First-principles data

NaNb$_{6}$Te$_{8}$ (P$\bar{3}$) by r2SCAN meta-GGA => cell volume per atom 25 Å^3/atom
fcc Co(111)/Mg$_{2}$Ge(111) interface by r2SCAN+rVV10 with HSE06 band edges (remark: this method failed a lab check: a barrier's change between two metals on one substrate) => Schottky barrier to the conduction band -0.00978 eV, Schottky barrier to the valence band 0.431 eV
FeGa$_{3}$(111)/WSe$_{2}$(0001) interface by r2SCAN+rVV10 with HSE06 band edges => E$_{v}$(FeGa$_{3}$) - E$_{v}$(WSe$_{2}$) 0.331 eV, E$_{c}$(FeGa$_{3}$) - E$_{c}$(WSe$_{2}$) -0.164 eV
TiSi$_{2}$(001) [Fddd]/cubic CdS(110) interface by r2SCAN+rVV10 (remark: this method failed a lab check: work of separation) => ideal work of separation 1.08 J/m^2
Al$_{4}$C$_{3}$(0001)/WSe$_{2}$(0001) interface by r2SCAN+rVV10 with HSE06 band edges => E$_{v}$(Al$_{4}$C$_{3}$) - E$_{v}$(WSe$_{2}$) 0.651 eV, E$_{c}$(Al$_{4}$C$_{3}$) - E$_{c}$(WSe$_{2}$) 1.38 eV
Fm-3m Au(100) on P-421m BaS3(100) by r2SCAN+rVV10 with HSE06 band edges (remark: this method failed a lab check: a barrier's change between two metals on one substrate) => Schottky barrier to the conduction band 0.846 eV, Schottky barrier to the valence band 1.61 eV
GeI2 on PtO2 by r2SCAN+rVV10 => interfacial binding energy (E$_{b}$) 13.9 meV/Å^2, d$_{int}$ 3.12 Å, interlayer dipole step -0.232 eV
ZrTe(10$\bar{1}$1)/InSe(0001) [P6$_{3}$/mmc] interface by r2SCAN+rVV10 (remark: this method failed a lab check: work of separation) => ideal work of separation 1.30 J/m^2
I4/mmm In(101) on I4/mcm Ta2Si(112) by r2SCAN+rVV10 => ideal work of separation 2.66 J/m^2, minimum distance across the interface d$_{min}$ 2.76 Å, contact potential difference Φ(In) − Φ(Ta$_{2}$Si) 0.154 eV
MgS(100)/KBr(100) interface by r2SCAN+rVV10 with HSE06 band edges => E$_{v}$(MgS) - E$_{v}$(KBr) 1.12 eV, E$_{c}$(MgS) - E$_{c}$(KBr) -0.559 eV
Fe$_{4}$Co$_{5}$ (I4/mmm), partner: MgO(001), face: (0 0 1) by a learned potential, on a structure that it relaxed and DFT didn't => MLIP work of adhesion to MgO(001) (MLIP-relaxed structure, no DFT relaxation) 1.98 J/m^2, MLIP wetting ratio with MgO(001) (MLIP-relaxed structure, no DFT relaxation) 0.35, interfacial energy with MgO(001) from a machine-learning potential (structure relaxed with the potential, not DFT) 2.00 J/m^2
Fm-3m Pt(110) on I41/a SrAu2O4(110) by r2SCAN+rVV10 => minimum distance across the interface d$_{min}$ 1.95 Å, dipole potential step across the interface 0.0262 eV
InN(10$\bar{1}$0)/TmN(100) interface by r2SCAN+rVV10 => ideal work of separation 1.57 J/m^2, minimum distance across the interface d$_{min}$ 2.32 Å, dipole potential step across the interface 1.36 eV
MgO(100)/BaZnF$_{4}$(010) interface by r2SCAN+rVV10 with HSE06 band edges => E$_{v}$(MgO) - E$_{v}$(BaZnF$_{4}$) 3.18 eV, E$_{c}$(MgO) - E$_{c}$(BaZnF$_{4}$) 2.71 eV
Ga$_{0.1875}$Al$_{0.8125}$N/Ga$_{0.5}$Al$_{0.5}$N heterojunction, coherently strained to (0001)-oriented AlN by HSE06 with spin–orbit coupling => E$_{c}$(Ga0.5Al0.5N) - E$_{c}$(Ga0.1875Al0.8125N) -0.449 eV, calculated E$_{g}$(Ga0.1875Al0.8125N) 5.18 eV, calculated E$_{g}$(Ga0.5Al0.5N) 4.37 eV
SrSnO$_{3}$(001)/Pr$_{2}$O$_{2}$S(01$\bar{1}$1) interface by r2SCAN+rVV10 => ideal work of separation 0.897 J/m^2, minimum distance across the interface d$_{min}$ 2.46 Å, dipole potential step across the interface -0.161 eV